ordered GeS₀.₅Te₀.₅ (P2₁/m, #11), (100) surface, 17.3 Å thick by TASK => electron affinity 3.12 eV
Pb₂Ti₃O₈ (C2/m, #12), (110) surface, 16.0 Å thick by DFT (r2SCAN) => electron affinity 3.08 eV
BaAl₂Te₄ (P4/nbm, #125), (100) surface, 8.4 Å thick by DFT (LDA) => electron affinity 3.70 eV
PbBrI (Pnma), (001) surface, 10.6 Å film by r2SCAN+rVV10 => electron affinity 4.11 eV
LiNd2O3H (Immm), (010) surface, 5.5 Å film by DFT (r2SCAN) => electron affinity 2.65 eV
Pt₃TeS₅ (Cm, #8), two-dimensional crystal, layer count 1 by OFR2 (remark: doubtful) => electron affinity 4.09 eV
Ba₂HfS₂Se₂ (I4/mmm, #139), (100) surface, 7.4 Å thick by hybrid DFT (HSE06) => electron affinity 2.99 eV
SrAu₂SnS₄ (I222, #23), (010) surface, 11.4 Å thick by DFT (PBEsol) => electron affinity 4.15 eV
ordered Sn₀.₂₅Ge₀.₇₅Se₀.₇₅Te₀.₂₅ (Cm, #8), (010) surface, 8.1 Å thick by DFT (PBEsol) => electron affinity 4.10 eV
Sc₃AuO₆ (P1̄, #2), (100) surface, 6.4 Å thick by r2SCAN+D3(BJ) => electron affinity 3.55 eV
NbVO₅ (P2₁/m, #11), (010) surface, 7.4 Å thick by DFT (r2SCAN) => electron affinity 5.03 eV
HfPt₄S₄Se₆ (Cm, #8), two-dimensional crystal, 2L by r2SCAN+D3(BJ)-ATM+SOC (remark: doubtful) => electron affinity 4.85 eV